{"compound": "HfZrO4 (HZO)", "space_group": "Pc", "system": "Al–H defect pair (Al_Zr–H_i), polar orthorhombic phase, Hf and Zr in alternate (001) planes, charge +1, spin 1/2, about C1 symmetry, nucleus: Zr with 7 O at 2.04 to 2.25 Å, 2.04 Å from the atom with the most spin", "method": "HSE06", "remark": "a lower, rearranged state exists; the isotropic part lacks core polarization", "⁹¹Zr dipolar hyperfine term T (A∥ = a_iso + 2T) [MHz]": 0.65}
{"compound": "monoclinic zirconium dioxide", "system": "C–Mg defect pair (CO–MgZr), charge 0, spin 1, on the O site with 3 Zr at a mean 2.09 Å, about C1 symmetry, nucleus: Zr with 6 O at 2.11 to 2.20 Å and 1 C at 2.36 Å, 2.36 Å from the atom with the most spin", "method": "HSE06", "remark": "the isotropic part lacks core polarization", "⁹¹Zr dipolar hyperfine term T (A∥ = a_iso + 2T) [MHz]": -5.40}
{"compound": "monoclinic gallium(III) oxide", "system": "Fe–Zr defect pair (FeGa–ZrGa), charge +1, spin 5/2, on the Ga site with 6 O at a mean 2.00 Å and the Ga site with 6 O at a mean 2.00 Å, about C1 symmetry, nucleus: Zr with 6 O at 2.01 to 2.17 Å, part of the defect, 3.13 Å from the atom with the most spin", "method": "PBEsol on HSE06 geometries", "remark": "hardly checked against measurements for such a metal; the isotropic part lacks core polarization", "⁹¹Zr dipolar hyperfine term T (A∥ = a_iso + 2T) [MHz]": -0.28}
{"compound": "zircon-type ZrSiO4", "system": "vacancy on the O sublattice (VO), charge +1, spin 1/2, about Cs symmetry, nucleus: Zr with 7 O at 2.03 to 2.27 Å, 3.78 Å from the atom with the most spin", "method": "PBEsol on HSE06 geometries", "remark": "this charge is never the stable one; the isotropic part lacks core polarization", "⁹¹Zr dipolar hyperfine term T (A∥ = a_iso + 2T) [MHz]": -4.57}
{"compound": "low quartz (silica)", "system": "Zr–Zr defect pair (ZrSi–ZrSi), charge +1, spin 1/2, about C1 symmetry, nucleus: Zr with 4 O at 1.91 to 2.10 Å, part of the defect, 2.1 Å from the atom with the most spin", "method": "PBEsol on HSE06 geometries", "remark": "the isotropic part lacks core polarization", "⁹¹Zr dipolar hyperfine term T (A∥ = a_iso + 2T) [MHz]": -4.98}